Task: estimate the r2SCAN result for Cu2TeS3 [Cc].
Answer: refractive index for light polarized at θ = 16° from z and φ = 180° from x 3.152, n (E ∥ b) 3.534 and refractive index for light polarized at θ = 74° from z and φ = 0° from x 3.541

Task: estimate the r2SCAN result for LiAlAs2O7 [C2].
Answer: n (E ∥ b) 1.746, refractive index for light polarized at θ = 23° from z and φ = 0° from x 1.747 and refractive index for light polarized at θ = 67° from z and φ = 180° from x 1.768

Q: What does r2SCAN and r2SCAN+rVV10 give for BeTe2Zn [Pmc2_1]?
A: The refractive index for polarisation parallel to the a-axis is 2.676, the n (E ∥ b) is 2.697 and the refractive index for light polarized along the c axis is 2.723.

Task: estimate the r2SCAN result for kesterite-type copper zinc silicon selenide.
Answer: ordinary index of refraction n_o (E ⊥ c) 2.895 and refractive index for light polarized along the c axis 2.885

Task: estimate the r2SCAN result for CaGa2As2O7 [R32].
Answer: ordinary index of refraction n_o (E ⊥ c) 1.821 and refractive index for light polarized along the c axis 1.706

Experiment gives CdTe (F-43m) a refractive index of 2.67 (infrared) and a refractive index of 2.67 (at 2000 nm).
Task: estimate the r2SCAN and r2SCAN+rVV10 result for CdTe [P6422].
Answer: ordinary index of refraction n_o (E ⊥ c) 3.030 and refractive index for light polarized along the c axis 3.372

Q: What does r2SCAN give for lithium peroxide [P-62m]?
A: The ordinary index of refraction n_o (E ⊥ c) is 1.547 and the refractive index for light polarized along the c axis is 1.853.

Q: What does r2SCAN give for PbZrO4 [I41md]?
A: The ordinary index of refraction n_o (E ⊥ c) is 2.292 and the refractive index for light polarized along the c axis is 2.426.

Task: estimate the r2SCAN result for AlCaLaO4 [I4mm].
Answer: ordinary index of refraction n_o (E ⊥ c) 1.988 and refractive index for light polarized along the c axis 2.010

Q: What does r2SCAN give for Pd4Sb4Zr3 [I-42m]?
A: The ordinary index of refraction n_o (E ⊥ c) is 4.143 and the refractive index for light polarized along the c axis is 4.118.

Q: What does r2SCAN and r2SCAN+rVV10 give for ordered SiTe0.5Se1.5 [Cm]?
A: The refractive index for light polarized at θ = 63° from z and φ = 180° from x is 2.050, the refractive index for light polarized at θ = 27° from z and φ = 0° from x is 2.236 and the n (E ∥ b) is 2.578.

Task: estimate the r2SCAN result for aluminum monoselenide [P-6m2].
Answer: ordinary index of refraction n_o (E ⊥ c) 2.538 and refractive index for light polarized along the c axis 2.224